Calculated properties

formula & symmetry & case & method & result \\
\hline
Fe$_5$Pt (110) & Cmmm & outermost layer Fe, subsurface Fe and Fe and, on the other side, outermost layer Fe, subsurface Fe and Pt & r²SCAN & averaged surface energy E$_{surf}$ 2.45 J m-2; average tensile surface stress (τ$_{11}$ + τ$_{22}$)/2 0.3 N/m \\
Y6Zn23 & Fm-3m & (100) surface, ending in Y4Zn3 over 4 Zn and, on the other side, ending in 4 Zn over 4 Zn and Y & r²SCAN & averaged surface energy E$_{surf}$ 1.29 J m-2; average tensile surface stress (τ$_{11}$ + τ$_{22}$)/2 1.5 N/m \\
Ho$_2$Ni$_2$Pb (010) & Cmmm & outermost layer Ho, subsurface Ni and, on the other side, outermost layer Pb, subsurface Ho & r²SCAN & averaged surface energy E$_{surf}$ 1.12 J m-2; average tensile surface stress (τ$_{11}$ + τ$_{22}$)/2 1.5 N/m \\
Ag$_3$InAl$_2$Se$_6$ (105) & I-4 & outermost layer Ag, subsurface AgSe and, on the other side, outermost layer InSe, subsurface Se & r2SCAN+rVV10 & averaged surface energy E$_{surf}$ 0.54 J m-2; offset of occupied surface levels above the VB edge 0.32 eV; average tensile surface stress (τ$_{11}$ + τ$_{22}$)/2 0.3 N/m \\
MnCoRhGa & F-43m & (100) surface, ending in CoRh over MnGa and, on the other side, ending in MnGa over CoRh & r²SCAN & averaged surface energy E$_{surf}$ 2.26 J m-2; average tensile surface stress (τ$_{11}$ + τ$_{22}$)/2 2.3 N/m \\
Ca$_3$AgAl$_3$Ge$_2$ (11-21) & P-62m & outermost layer half a layer of AgAl, subsurface 2 Ge and, on the other side, outermost layer half a layer of AgAl, subsurface Ca & r²SCAN & averaged surface energy E$_{surf}$ 1.05 J m-2; average tensile surface stress (τ$_{11}$ + τ$_{22}$)/2 0.7 N/m \\
Sc$_5$Ir$_4$Ag (001) & P4/mmm & outermost layer Sc, subsurface Ir, Sc, Ir, Sc, Ir, Sc and Ir and, on the other side, outermost layer Ag, subsurface Sc & r²SCAN & averaged surface energy E$_{surf}$ 1.22 J m-2; average tensile surface stress (τ$_{11}$ + τ$_{22}$)/2 1.6 N/m \\
Hf$_3$NbC$_2$N$_2$ (0001) & R-3m & outermost layer N, subsurface Hf and, on the other side, outermost layer Hf, subsurface C & r²SCAN & averaged surface energy E$_{surf}$ 2.84 J m-2; average tensile surface stress (τ$_{11}$ + τ$_{22}$)/2 -1.8 N/m \\